Lu₂Pt₂O₇ (Fd3̄m, no. 227)
functional: PBEsol
volume: 11.6 Å³ per atom

CdZn4Se5 (I4/mmm)
functional: PBEsol
density of states within about 0.2 eV of the Fermi level: 0.331 states/eV per atom

TiAlO₃ (Pnma, no. 62), uniaxially strained by +1.5% along [010]
functional: r2SCAN
density of states within about 0.4 eV of the Fermi level: 0.239 states/eV per atom
spin polarisation near the Fermi level: 99.92 %
largest spin moment on one atom: 0.925 μB
energy relative to the unstrained cell: 1.252 meV/atom
uniaxial stress, positive in tension: 2.978 GPa

Zr₅CrN₆ (C2/m, no. 12), using the Ti₅CrN₆ cell parameters
functional: PBEsol
mean distance to the nearest neighbour: 2.045 Å
mean distance from the Zr site to its 6 nearest neighbours: 2.108 Å